DFT results

| compound | case | theory | result |
|---|---|---|---|
| transition state of the gas-phase protolysis MgCp2 + HCl → MgCpCl + CpH | singlet path | ωB97X-D3(BJ) | Mg-C distance (breaking bond) 2.30 Å; Mg-C Mayer bond order (breaking bond) 1.09; H-Cl distance (breaking bond) 1.32 Å; H-Cl Mayer bond order (breaking bond) 0.82; Mg-Cl distance (forming bond) 2.70 Å; Mg-Cl Mayer bond order (forming bond) 0.28 |
| transition state of the gas-phase protolysis MgCp2 + CH3OH → Mg(CH3O)Cp + CpH | singlet path | ωB97X-D3(BJ) | Mg-C distance (breaking bond) 2.47 Å; Mg-C Mayer bond order (breaking bond) 0.64; H-O distance (breaking bond) 1.43 Å; H-O Mayer bond order (breaking bond) 0.24; Mg-O distance (forming bond) 1.90 Å; Mg-O Mayer bond order (forming bond) 0.52 |